amorphous SiO2 with 4.1 OH groups/nm², surface O atom (bonded to H and Si, and to Mg of the adsorbate; 0.2 Å below the adsorbate-free surface's top heavy atom) beside the adsorbed product of the step O-H* + O-Mg(C5H5)* → (O)2Mg* + CpH (earlier: MgCp2 binds at O-H and loses Cp as CpH), areal coverage of 0.69 per square nanometer
functional: r²SCAN+rVV10
remark: one small patch, and a learned potential made the glass; the surface is metastable, as it has a lower form; the product may have lower forms
oxygen–hydrogen bond length: 0.96 angstrom
oxygen–silicon bond length: 1.70 angstrom
substrate–adsorbate bond distance d(O–Mg): 2.36 angstrom

amorphous Al2O3 with 7.2 OH groups/nm², surface O atom (bonded to H and 2 Al; donating an H bond to O; 2.5 Å below the adsorbate-free surface's top heavy atom) beside intact adsorbed HfF4, areal coverage of 0.90 per square nanometer
functional: r²SCAN+rVV10
remark: one small patch, and a learned potential made the glass; the surface is metastable, as it has a lower form; a bond of the surface opens
oxygen–hydrogen bond length: 1.00 angstrom
minimum bond distance r_min(O–Al): 1.79 angstrom
longest O–Al bond length: 1.80 angstrom
H···O hydrogen-bond length (as donor): 1.73 angstrom